Simulation summary

Ca$_3$Bi$_2$Cl$_{12}$ (P312) by an optimally tuned hybrid (PBE-based) => tuned share of exact exchange at short range 41.4 %, spread of the Wannier function that it's tuned on 1.34 Å²
solid solution of 40 mol% AlSb in GaSb, Zn-doped at a level of 10^19.35 cm⁻³, grown under hydrogen (10^−4 bar, 695 °C, anion share 0) and thermally annealed at 350 °C by r2SCAN (remark: in holes, at the solubility limit) => log10 of the doping limit per cm³ 20.20
MoIrP(210) surface (Pnma) by PET-MAD, on a structure that it relaxed and DFT didn't => adsorption energy of N by a learned potential, which relaxed the structure -0.54 eV, adsorption energy of N less that of O by a learned potential, which relaxed the structure 0.50 eV
Ra3ScRhO6 (C2/m) by r²SCAN => energy above competing phases -34 meV/atom
ZrBe4Al8H (I4/mmm), no spin by r²SCAN => density 3.12 g/cm³, cohesive energy 3.65 eV/atom, states at Fermi level 0.41 per eV per atom
ordered Li$_2$Hg$_{0.25}$Cd$_{0.75}$Cl$_4$ (P2/m) by r2SCAN+rVV10 => volume 21.2 Å³/atom
Si: silicon with 1 Li and 1 H added, and 1 Si removed, in charge state −2, structure 526931 by PBEsol => energy from the start -0.33 eV
La$_2$Zr$_2$O$_7$ pyrochlore by r²SCAN => rise of pressure for each kelvin at fixed volume and 300 K by r2SCAN 4.85 MPa/K
KLiCdO$_2$ (C2/m) by DD-r2SCANH with spin-orbit coupling => excess of the least direct gap over the band gap by DD-r2SCANH 0.00 eV
PtZn (Pm$\bar{3}$m) by PBE => density 14.83 g/cm³, energy above competing phases 50 meV/atom, cohesive energy 3.83 eV/atom, states at Fermi level 0.50 per eV per atom
Ba$_2$La$_2$Cu$_{13}$ (R$\bar{3}$m) by r²SCAN => formation energy -0.06 eV/atom
BaZnO$_2$ (P3$_1$21) by r²SCAN => density 5.79 g/cm³, energy above competing phases -11 meV/atom, cohesive energy 4.54 eV/atom